Calculated properties

Calculations on ζ′-Au₅Sn ((0001) biaxial strain, ε = -0.75%) with r²SCAN (remark: doubtful: the k-mesh, or the interpolation on it, may be too coarse) yield a strain-induced change in total energy of 1.005 meV atom⁻¹ and an average in-plane normal stress (+ tensile, − compressive) of -1.264 GPa. Calculations on Al1 B1 P2 (space group #8) with GGA-PBEsol yield a near-Fermi-level density of states (DOS, window half-width ≈ 0.4 eV) of 0.146 states/eV per atom. Calculations on S3 Se1 Sn1 Ti1 (space group #156) with PBE+D3(BJ) yield a crystallographic density D_x of 4.629 g/cm³, an average nearest-neighbor distance of 2.554 angstrom, a lattice constant a of 3.499 angstrom, a c-axis lattice parameter of 11.56 angstrom and an avg. NN distance at the Sn site (6 neighbors) of 2.653 angstrom. With GGA-PBEsol, we obtain for Ge1 O8 Si2 Zr1 (space group #5) ((100) biaxial strain, ε = -4.5%) a longest Zr bond length in the first coordination shell of 1.951 angstrom and an out-of-plane strain normal to (100) of -0.368 %.